DFT results

Q: What does DFT (r2SCAN) give for Ru substituting for Sc at the Σ5 (310)[001] symmetric tilt grain boundary in L1_2-Al₃Sc (solute at the most compressed Sc site of the GB, 1 atom per 1.06 nm²) (remark: not checked against measurements)?
A: The solute binding energy relative to a substitutional site in bulk Al₃Sc, negative if bound is -0.17 eV.

Task: estimate the DFT (r2SCAN) result for an In atom (with a share of the trapped electrons; neighbours O at 2.09, 2.10, 2.19 and 2.21 Å; nearest metal Ga at 2.97 Å; 1.91 Å from the defect) at an O vacancy (charge 0; the missing O was bonded to 2 In and 1 Ga; nearest metals Ga at 1.7 Å, In at 1.9 Å, In at 2.0 Å, Ga at 3.7 Å and In at 3.7 Å) in amorphous In-Ga oxide (In:Ga = 1:1) (remark: not checked against measurements; a learned potential made the glass; the structure isn't a minimum in HSE06; with the core hole its sign may differ).
Answer: initial-state In 1s binding energy relative to the average for indium in the defect-free film 0.47 eV and In 1s binding energy shift in the initial-state approximation, relative to the same atom without the defect 0.48 eV

Task: estimate the HISS result for extra O atom at an interstitial site near the amorphous HfO₂/amorphous InGaZnO₄ interface (0.5 Å into the amorphous HfO2 from interface 1, bonded to 1 O + 1 Zn at charge +2, bonded to 1 Hf + 1 In + 1 Zn at charge -2) (remark: one site in one model; a metastable level in HSE06; includes a wider rearrangement of the stack; the defect moves or rebonds away from this site; not converged with the cell's size; its depth differs with its charge; the same calculation in HSE06 missed its lab check).
Answer: -1/-2 trap level above the valence band edge of amorphous InGaZnO₄ 1.61 eV

Task: estimate the r²SCAN + T-matrix and Boltzmann transport result for a tin-for-germanium substitution in rutile GeO₂ [P4₂/mnm, no. 136] (defect charge q = 0, n_def = 1 × 10^20 cm^-3, orientation-averaged) (remark: this method missed its lab check).
Answer: LTC at room temperature with the defect modelled solely by its mass difference ΔM 49.2 W/(m·K) and lattice thermal conductivity at room temperature with defect scattering from force-constant changes only 49.9 W/(m·K)

Q: What does r²SCAN+rVV10 give for HCl adsorbed on Ge(100)-(2×1), with one Cl on each dimer atom (coverage 0.78 per nm², intact)?
A: The surface distortion energy is 0.00 eV, the distortion energy of the adsorbate, E_dist,ads is 0.00 eV, the interaction energy between the deformed adsorbate and the deformed surface is -0.16 eV, the non-local van der Waals contribution to the adsorption energy is -0.08 eV, the zero-point vibrational energy difference upon adsorption is 0.02 eV and the highest harmonic wavenumber of the adsorbate is 2928 cm⁻¹.

Q: What does r²SCAN ΔSCF give for Sn on In's site in InGaZnO4 [P2/m] (Ga and Zn ordered in rows, charge +1, on the In site with 6 O at 2.17 to 2.23 Å, atom: Sn with 6 O at 2.08 to 2.13 Å, part of the defect) (remark: such values missed their lab check, which had only other elements)?
A: The Sn 3d BE shift referenced to the tin-on-gallium defect with charge +1 is -0.27 eV, the Sn 3d initial-state CLS vs. Sn_Ga (q = +1) is -0.24 eV and the final-state screening term in ΔE_B(Sn 3d) relative to Sn_Ga(q = +1) is -0.03 eV.

Task: estimate the hybrid DFT (HSE06) result for a boron-for-silicon substitution paired with an oxygen monovacancy in α-quartz SiO₂ (lowest-energy configuration for each charge state) (remark: the pair may not be bound; not checked against measurements).
Answer: formation energy relative to the unstrained crystal at -1.5% hydrostatic volume strain, charge -1, Fermi energy at the valence band edge -77 meV, formation energy relative to the unstrained crystal at +1.5% hydrostatic volume strain, charge -1, Fermi energy at the valence band edge 74 meV, ΔE_form (-2% biaxial strain, (001) plane, q = -1, E_F at VBM) -157 meV, ΔE_form (+2% biaxial strain, (001) plane, q = -1, E_F at VBM) 156 meV, change in defect formation energy at -1% strain under uniaxial stress along [100] for charge state -1, most favorable orientation, Fermi level at the VBM -74 meV and change in defect formation energy at +1% strain under uniaxial stress along [100] for charge state -1, most favorable orientation, Fermi level at the VBM -1 meV

Task: estimate the r²SCAN+rVV10 result for a C atom (bonded to 3 C and Ru; one of 2 alike) of intact adsorbed tricarbonyl(2,3-dimethylbutadiene)ruthenium on clean Ru(0001) (adsorbate coverage of 0.99 per nm²) (remark: at best metastable, as a reacted form is lower).
Answer: length of the shortest carbon–carbon bond 1.43 Å, length of the longest carbon–carbon bond 1.50 Å, d(C–Ru) 2.23 Å and z coordinate relative to the highest non-hydrogen atom of the slab without adsorbate 4.5 Å

Task: estimate the PBEsol ΔSCF on HSE06 geometries result for a Si atom (bonded to 3 N at 1.80 to 2.12 Å; 3.4 Å from the defect's centre; 6.3 Å into the amorphous Si3N4 from the interface) at an N vacancy (charge -2; spin moment 1 μB; 4.6 Å into the amorphous Si3N4 from the interface) in a stack of SiO2 on Si3N4 (remark: atoms' shifts narrowly missed their lab check; one small model of the interface; the mean of any spin-split line; atoms move off their sites; the frozen core made Si's shifts 12% too large in test molecules).
Answer: Si 2p core-level shift with respect to the mean binding energy in the interior of a-Si₃N₄ without the defect -2.34 eV

Task: estimate the DFT (r2SCAN) result for an O vacancy near the interface of amorphous SiO2 on rutile SnO2(101) (0.3 Å into the rutile SnO2 from interface 1, total charge +1, reaction: H in the O vacancy → the vacancy + H on a nearby anion) (remark: one path at one site in one model; not checked against measurements).
Answer: forward barrier height 0.92 eV, reverse barrier 0.03 eV and energy of the final state relative to the initial state 0.89 eV

Q: What does harmonic transition-state theory on rev-vdW-DF2 give for the reaction Si3H8* + F* → SiH3SiH2SiH2* + HF* on Si-terminated Mo3Si(110) (remark: this method missed its lab check on barriers; an adsorbate has partly split)?
A: The log10 of the reverse rate constant in s⁻¹ at 300 °C, per site at unit coverages is 7.2.

Task: estimate the r²SCAN on HSE06 geometries result for an oxygen-for-nitrogen substitution paired with an oxygen interstitial in β-Si₃N₄ (charge 0, spin 1/2, on the N site with 3 Si at a mean 1.73 Å, about Cs symmetry, nucleus: O with 2 Si at 1.65 Å, part of the defect, 4.56 Å from the atom with the most spin) (remark: in a test radical the isotropic part was over 25% off the all-electron value).
Answer: isotropic hyperfine parameter a for ¹⁷O -0.05 MHz and anisotropic part b of the ¹⁷O hyperfine interaction (A∥ = a_iso + 2b) -0.13 MHz

Task: estimate the r²SCAN+rVV10 result for a gain peak (mostly the rock of CH3 bonded to N; the lower in wavenumber of 2 such) in the infrared difference spectrum (after less before, reacting groups only, field normal to the surface, 20 cm-1 line width) of the step Si-H* + Hf(NEtMe)4 → Si-Hf(NEtMe)3* + HNEtMe on Si(111) with 100% of its topmost atoms present as Si–H (one H each) (1.2 nm² per periodic cell) (remark: not checked against measurements; this method's intensities are noisy on Si and Ge, and weak ones by twofold or more; the product may have lower forms).
Answer: IR intensity gain per cell, expressed as a single line of equal peak height 9.6 km/mol

Task: estimate the non-spin-polarized r²SCAN+rVV10//rev-vdW-DF2 in VASP result for the reaction CH3NCH* → CH3NC* + H* on MnP-type RhSi(011) (remark: the same calculation in rev-vdW-DF2 missed its lab check; these minima needn't be the lowest).
Answer: ΔE‡_fwd relative to the local minimum adjoining the TS on the reactant side 1.315 eV and intrinsic reverse barrier from the local minimum adjoining the transition state on the product side 0.199 eV

Task: estimate the LAK on r²SCAN geometries result for β-Ga₂O₃:Si (C2/m) with [Si] = 1.6×10²¹ cm⁻³ (4.17% of the Ga sites) (dopants: neutral and periodic, site neighbors: 4 O, lattice: undoped r2SCAN, site symmetry: m, SOC: off) (remark: not checked against measurements).
Answer: ratio of doped to pristine band group velocity at the Fermi level, with supercell folding corrected for 0.99, Bloch spectral weight of the unfolded band at the Fermi level E_F 98 %, Si-projected weight of the band at E_F 0.8 % and replaced-atom character of the undoped band at the Fermi surface 2.1 %

Task: estimate the PBEsol + Kubo-Greenwood result for randomly distributed substitutional Al on Cu sites in Cu [Fm3̄m, no. 225] (c = 2.9/100 per lattice site, no phonons, direction-averaged) (remark: not checked against measurements).
Answer: ρ_0 2.7 μΩ·cm and residual resistivity per unit defect concentration 0.94 μΩ cm per % of sites